First-principles data

With r2SCAN on r2SCAN+rVV10 geometries, we obtain for an O atom (in CHO2; bonded to C, and to La of the surface; accepting an H bond from O) of the adsorbed product of the step OH* + HCOOH → O2CH* + H2O on hydroxylated hexagonal La2O3(0001), with 10.0 OH per nm² (coverage 0.83 per nm²) (remark: one of several forms of this termination; the surface is metastable, as it has a lower form; the product may have lower forms) a Bader charge of O (ground state) of -1.26 e.

With r2SCAN with half a core hole, we obtain for an O atom (neighbours Zn at 2.00 Å (which has 4 O), In at 2.12 Å (5 O), In at 2.20 Å (4 O), Zn at 2.27 Å (5 O); 2.88 Å from the defect) at an O vacancy (charge 0; the missing O was bonded to 3 In and 1 Zn; nearest metals Zn at 1.9 Å, In at 1.9 Å, In at 2.1 Å, In at 2.3 Å and Ga at 3.3 Å) in amorphous oxide with a metal composition of In:Ga:Zn = 2:1:3 (remark: such values missed their lab check; a learned potential made the glass) a shift of the onset of the O K-edge absorption (relative to the same atom without the defect) of -1.02 eV and a shift of the centroid of the O K-edge absorption (relative to the same atom without the defect) of -0.17 eV.

Calculations on the complex formed by a substitutional germanium atom and an interstitial chlorine atom in silicon-I (net spin 0 μB at charge +1 and 1 μB at charge 0) with r2SCAN (remark: the pair isn't bound at some charges; depends on the cell's size; this method missed its lab check) yield a transition level above valence band (+1/0) of 0.74 eV and a transition level below conduction band (+1/0) of 0.03 eV.

With r2SCAN+rVV10//rev-vdW-DF2, we obtain for H2O* → OH* + H* on Mo(321) already carrying 2.7 × 10¹⁴ CH2CHCH2/cm² (1.11 nm² cell) (remark: the same calculation in rev-vdW-DF2 missed its lab check on clean surfaces' barriers; the layer rearranges into a higher form than its reference, and a lower one may exist) an activation barrier from the adsorbed reactant of 0.16 eV.

With rev-vdW-DF2, we obtain for Ti(CH3)Cl3(ads) → Ti(CH2)Cl3(ads) + H(ads) on Al3Ti(110) (Al termination, Ti precoverage 17.9 nm⁻²) (1.4 nm² cell) (remark: the surface itself rearranges; the program warned about an electronic state; the layer rearranges into a lower form than its reference) a C-H distance in the transition state (breaking bond) of 1.52 Å, a magnitude of the transition state's imaginary frequency (rigid slab) of 1043 cm-1 and a zero-point correction to the forward barrier of -0.16 eV.

With rev-vdW-DF2, we obtain for the reaction Cu(hfac)(cod)(g) + 11/4 O2(g) → Cu(s) + cod(g) + 5/4 CF4(g) + 15/4 CO2(g) + HF(g) (cod: 1,5-cyclooctadiene, hfac: hexafluoroacetylacetonate) (remark: this method missed its lab check, putting depositions too far uphill) an electronic reaction energy of -12.53 eV, a reaction free energy with each gas at 1 bar (200 °C) of -14.83 eV, a reaction free energy with each gas at 1 bar (300 °C) of -15.29 eV and a reaction free energy with each gas at 1 bar (400 °C) of -15.75 eV.

With harmonic transition-state theory on r2SCAN+rVV10//rev-vdW-DF2, we obtain for the dissociation of adsorbed NiCl2 into adsorbed NiCl and Cl on Ni/Si-terminated NiSi(111) with 2.6 preadsorbed H atoms per nm² (1.16 nm² cell) (remark: the same calculation in rev-vdW-DF2 missed its lab check on clean surfaces' barriers; the layer rearranges into a higher form than its reference, and a lower one may exist) a log10 of the backward rate constant in s⁻¹ (300 °C, per site at unit coverages) of 5.2 and a log10 of the reaction probability per collision from the gas (300 °C, if the layer doesn't block it) of 0.0.

Calculations on an O atom (in HO3; bonded to O, and to Ge of the surface) of reacted O3 (turned into HO3 (with H from the slab, on Ge)) on Ge(100)-(2×1), with one H on each dimer atom (coverage 0.78 per nm²) with r2SCAN+rVV10 (remark: other products may be lower) yield a bond length O-O of 1.43 Å, a bond length O-Ge (to the surface) of 1.84 Å and a height above the adsorbate-free surface's top heavy atom of 1.6 Å.